DFT results

rev-vdW-DF2//r2SCAN+rVV10 gives the reaction O-H* + HfCpCl3 → O-HfCl3* + CpH (HfCpCl3 = trichloro(cyclopentadienyl)hafnium) at a full inhibitor layer of acetic acid (bound by AcOH + OH* → C2H3O2* + H2O; 3.4 per nm²) on amorphous SiO2 with 4.1 OH per nm² (1.45 nm² cell) (remark: not checked against measurements; one patch of a glass that a learned potential made; the slab has a lower form) an E_TS − E(separated reactants) of 1.62 eV, an energy barrier with respect to the adsorbed state of 2.40 eV, a ΔE_TS, inhibited minus uninhibited surface, each at its best site of 1.45 eV, a reaction energy from the separated reactants to the adsorbed products of -0.46 eV and a reaction energy from the separated reactants to the separated products of 0.15 eV.